crystal  symmetry  case  functional  remark  result
RuPt$_{4}$Cu$_{2}$Al  P4/mmm, no. 123  neutral Cu vacancy (next to 4 Al and 8 Pt), cell size N$_{atoms}$ = 32  SOGGA  -  density of states N(E) averaged over approximately E$_{F}$ ± 0.4 eV 0.970 states/eV per atom
ScInS$_{3}$  P2$_{1}$/m, no. 11  atomically thin sheet, 1L  GW (G0W0 from r2SCAN)  -  calculated energy band gap 4.01 eV
LiCu$_{2}$AgCl$_{4}$  I-4, no. 82  -  PET-OMAD-S (machine-learned potential)  -  transverse elastic wave velocity in the polycrystal 0.918 km/s; Debye temperature from elastic constants 114.0 K
Sr$_{4}$Pt$_{2}$Pd  R-3m, no. 166  -  GGA-PBEsol  -  formation energy -0.61 eV atom⁻¹
dihafnium silicide  I4/mcm, no. 140  Hf-site Cu, with 6.25% copper  r²SCAN  -  cell length a 6.514 Å; cell length c 5.173 Å; ⟨d$_{NN}$⟩ (dopant site, 15-fold coordination) 3.149 Å; atomic volume change ΔΩ/Ω$_{0}$ -1.304 %
Pt$_{3}$GeBi$_{5}$  P31m, no. 157  -  PET-OMAD-S (machine-learned potential)  without LO-TO splitting  highest-frequency Γ mode without LO–TO splitting 213 1/cm
diindium pentatelluride(II)  C2/c, no. 15  atomically thin sheet, 1L  vdW-DF-cx  -  calculated E$_{g}$ (direct) 1.227 eV
sodium pyrosulfate  P-1, no. 2  -  TPSSh  -  calculated width of the largest electronic gap close to E$_{F}$ 6.839 eV; calculated ε(lowest unoccupied) − ε(highest occupied) 6.839 eV
(110)-oriented Hg$_{2}$As$_{3}$Br surface  C2/c, no. 15  t$_{film}$ = 12.1 Å  HISS  doubtful: it includes the strain energy of another functional's geometry  γ$_{surf}$ 0.24 J/m2
(100)-oriented Sr$_{3}$Cu$_{2}$Ga$_{7}$ surface  C2/m, no. 12  t$_{film}$ = 4.6 Å  HSE  -  work function φ 3.22 eV
Ta$_{3}$Re$_{3}$S$_{11}$Cl  P1, no. 1  two dopants in close proximity  rMS-RPBEl  doubtful: the average over energy may be far from the value at the Fermi level itself, and can even change the other way  density of states N(E) averaged over approximately E$_{F}$ ± 0.4 eV 0.277 states/eV per atom
Sc4BBi2  I4/mmm  -  SevenNet-l3i5 (machine-learned potential)  -  bulk modulus K 61 GPa
KAuSe$_{2}$  P4/mbm, no. 127  neutral Au vacancy, cell size N$_{atoms}$ = 32  GGA-PBEsol  doubtful  total magnetization of the cell 0.322 Bohr magnetons; largest local spin magnetic moment μ$_{spin}$ 0.027 Bohr magnetons
MgCd$_{3}$Te$_{4}$  P-43m, no. 215  Te-site Bi, 1 out of 16  BLYP  doubtful: the moment doesn't fit the electron count, so bands are partly filled on this k-mesh  total magnetization of the cell 0.673 Bohr magnetons; largest local spin magnetic moment μ$_{spin}$ 0.124 Bohr magnetons
Ni$_{9}$Al$_{2}$Ge  P4/mmm, no. 123  neutral Ge vacancy, cell size N$_{atoms}$ = 48  GGA-PBEsol  -  density of states N(E) averaged over approximately E$_{F}$ ± 0.4 eV 0.995 states/eV per atom; spin polarization P close to the Fermi level -25.13 %; total magnetization of the cell 8.696 Bohr magnetons; largest local spin magnetic moment μ$_{spin}$ 0.320 Bohr magnetons
CaAl$_{2}$Se$_{4}$  -  (100) slab, film thickness ~7 Å, plane indexed on the ordered lattice, S replacing the outermost Se atoms  HISS  -  calculated energy band gap 4.66 eV